Computed values

## Ca₂ZrS₂Se₂ in I4/mmm
PET-OMat-S (machine-learned potential) results
lowest optical phonon at the zone centre (negative if imaginary): -72.45 cm⁻¹

## La₆As₃PSe₂ in C2/m
MACE-MPA-0 (machine-learned potential) results
lowest optical phonon at the zone centre (negative if imaginary): 61.07 cm⁻¹

## Sc₂LiGa₂ in P4/mbm
SevenNet-l3i5 (machine-learned potential) results
remark: doubtful: it relaxed to a cell whose proportions differ from the given one's by over 8%
lowest optical phonon at the zone centre (negative if imaginary): 69.64 cm⁻¹

## LaAg₂GeSb in P4/nmm
PBEsol results
lowest optical phonon at the zone centre (negative if imaginary): -60.28 cm⁻¹

## Sc₂AuS in Cmcm
PET-OMat-S (machine-learned potential) results
lowest optical phonon at the zone centre (negative if imaginary): 43.29 cm⁻¹

## Rb₂HgSnSe₄ in I4̄2m
PBEsol results
lowest optical phonon at the zone centre (negative if imaginary): 37.30 cm⁻¹
mean electronic relative permittivity: 6.370
long-wavelength refractive index (mean over directions): 2.524

## NbPt₆Sn in P4/mmm
PBEsol results
lowest optical phonon at the zone centre (negative if imaginary): 60.13 cm⁻¹

## Ta₅Os in Cmmm
MACE-MPA-0 (machine-learned potential) results
lowest optical phonon at the zone centre (negative if imaginary): 93.88 cm⁻¹

## Nb₆AlPb in Pm3̄
PET-MAD-S 1.6 (machine-learned potential) results
lowest optical phonon at the zone centre (negative if imaginary): 89.23 cm⁻¹

## RbBaP in F4̄3m
BLYP results
lowest optical phonon at the zone centre (negative if imaginary): 85.27 cm⁻¹

## CO₂ phase III, +0.75% biaxial strain in the (010) plane
rVV10 results
lowest optical phonon at the zone centre (negative if imaginary): 52.89 cm⁻¹

## MnPtCo₃Ni₃ in Amm2
PET-OMat-S (machine-learned potential) results
lowest optical phonon at the zone centre (negative if imaginary): 108.8 cm⁻¹

## Ti₄CoCu₈Al₃ in P4/mmm
PET-OMat-S (machine-learned potential) results
lowest optical phonon at the zone centre (negative if imaginary): 47.64 cm⁻¹

## Al2B6N5P3 in P3m1
PBEsol results
lowest optical phonon at the zone centre (negative if imaginary): 87.69 cm⁻¹
reflectance at 589 nm: 23.42 %
refractive index at 589 nm: 2.875
extinction coefficient at 589 nm: 0.046
refractive index at 193 nm: 3.041
extinction coefficient at 193 nm: 1.524

## Be2Si2P3As in C2
PET-OMAD-S (machine-learned potential) results
lowest optical phonon at the zone centre (negative if imaginary): 146.7 cm⁻¹

## CrRh₂S₄ in Fd3̄m
PET-OMat-S (machine-learned potential) results
lowest optical phonon at the zone centre (negative if imaginary): -132.2 cm⁻¹

## TiRu4In in F-43m
HISS results
lowest optical phonon at the zone centre (negative if imaginary): -102.9 cm⁻¹

## UCo₂ in Fd3̄m
r²SCAN results
remark: doubtful
lowest optical phonon at the zone centre (negative if imaginary): 62.25 cm⁻¹

## VMnCoCu in Pmmm
LDA results
remark: doubtful
lowest optical phonon at the zone centre (negative if imaginary): 184.0 cm⁻¹

## Fe₃Pt₂Ni₃ in R3m
PET-OMat-S (machine-learned potential) results
lowest optical phonon at the zone centre (negative if imaginary): -37.57 cm⁻¹

## Au₂TiF₆ in P3̄1m
PET-MAD-S 1.6+D3(BJ) (machine-learned potential) results
lowest optical phonon at the zone centre (negative if imaginary): 57.51 cm⁻¹

## YAuO2 in P63/mmc, +1.5% uniaxial strain along [11-20]
PBEsol results
lowest optical phonon at the zone centre (negative if imaginary): 20.63 cm⁻¹
mean electronic relative permittivity: 5.651
long-wavelength refractive index (mean over directions): 2.377

## RbTlSc2Te4 in P-6m2
PBEsol results
lowest optical phonon at the zone centre (negative if imaginary): 34.37 cm⁻¹

## TiAg₂Al in Fm3̄m
HSE06 results
lowest optical phonon at the zone centre (negative if imaginary): 114.7 cm⁻¹